tetragonal Y₂MoC₂ in P4₂/mnm, no. 136 was studied in r2SCAN, where its mean Bader basin volume (Y) equals 15.9 Å³, its mean Bader basin volume (Mo) equals 18.3 Å³ and its mean Bader basin volume (C) equals 15.6 Å³.

Within r2SCAN, monoclinic HgZr(AsO₄)₂ in C2/m, no. 12 is found to have a mean Bader basin volume (Hg) of 23.1 Å³, a mean Bader basin volume (Zr) of 10.0 Å³, a mean Bader basin volume (As) of 7.8 Å³ and a mean Bader basin volume (O) of 16.4 Å³.

Ba3CmSe7 in Imm2 was studied in r²SCAN+rVV10, where its mean Bader basin volume (Ba) equals 27.2 Å³, its mean Bader basin volume (Cm) equals 19.6 Å³ and its mean Bader basin volume (Se) equals 34.3 Å³.

Within r2SCAN, Sc3Zr in P-6m2 is found to have a mean Bader basin volume (Sc) of 20.7 Å³ and a mean Bader basin volume (Zr) of 34.5 Å³.

monoclinic Ag₅Mn₂Cl₁₂ in C2/m, no. 12 was studied in r²SCAN+U, where its mean Bader basin volume (Ag) equals 19.1 Å³, its mean Bader basin volume (Mn) equals 11.1 Å³ and its mean Bader basin volume (Cl) equals 27.7 Å³.

hexagonal Nd₂Tl in P6₃/mmc, no. 194 was studied in r2SCAN, where its mean Bader basin volume (Nd) equals 26.1 Å³ and its mean Bader basin volume (Tl) equals 40.8 Å³.

orthorhombic Ca₃Pt₂Ag in Cmmm, no. 65 was studied in r2SCAN, where its mean Bader basin volume (Ca) equals 13.3 Å³, its mean Bader basin volume (Pt) equals 31.9 Å³ and its mean Bader basin volume (Ag) equals 28.4 Å³.

monoclinic Mg₁₇PtAl₁₁ in Cm, no. 8 was studied in r2SCAN, where its mean Bader basin volume (Mg) equals 7.9 Å³, its mean Bader basin volume (Pt) equals 47.5 Å³ and its mean Bader basin volume (Al) equals 34.4 Å³.

orthorhombic Cs₂Sn₂O₃ in Pnma, no. 62 was studied in r²SCAN+rVV10, where its mean Bader basin volume (Cs) equals 37.6 Å³, its mean Bader basin volume (Sn) equals 29.6 Å³ and its mean Bader basin volume (O) equals 16.3 Å³.

monoclinic RbAlThS₄ in P2₁/m, no. 11 was studied in r²SCAN+rVV10, where its mean Bader basin volume (Rb) equals 28.4 Å³, its mean Bader basin volume (Al) equals 4.8 Å³, its mean Bader basin volume (Th) equals 20.8 Å³ and its mean Bader basin volume (S) equals 32.7 Å³.

MoCr2Rh5 in I4/mmm was studied in r2SCAN, where its mean Bader basin volume (Mo) equals 13.8 Å³, its mean Bader basin volume (Cr) equals 9.9 Å³ and its mean Bader basin volume (Rh) equals 15.3 Å³.

hexagonal Hf₄GeC₂Bi in P6̄m2, no. 187 was studied in r2SCAN, where its mean Bader basin volume (Hf) equals 13.6 Å³, its mean Bader basin volume (Ge) equals 23.9 Å³, its mean Bader basin volume (C) equals 14.5 Å³ and its mean Bader basin volume (Bi) equals 28.7 Å³.

Ti4Ni2Pd3 in C2/m was studied in r2SCAN, where its mean Bader basin volume (Ti) equals 10.4 Å³, its mean Bader basin volume (Ni) equals 15.4 Å³ and its mean Bader basin volume (Pd) equals 19.2 Å³.

Within r2SCAN, orthorhombic Na₂ErWO₄(PO₄) in Ibca, no. 73 is found to have a mean Bader basin volume (Na) of 9.8 Å³, a mean Bader basin volume (Er) of 11.9 Å³, a mean Bader basin volume (W) of 11.7 Å³, a mean Bader basin volume (P) of 2.7 Å³ and a mean Bader basin volume (O) of 17.1 Å³.

Na3Pr(BO3)2 in P21/c was studied in r2SCAN, where its mean Bader basin volume (Na) equals 8.7 Å³, its mean Bader basin volume (Pr) equals 16.6 Å³, its mean Bader basin volume (B) equals 1.8 Å³ and its mean Bader basin volume (O) equals 17.1 Å³.

orthorhombic Ti₆MoRh₅ in Cmmm, no. 65 was studied in r2SCAN, where its mean Bader basin volume (Ti) equals 9.6 Å³, its mean Bader basin volume (Mo) equals 19.2 Å³ and its mean Bader basin volume (Rh) equals 20.2 Å³.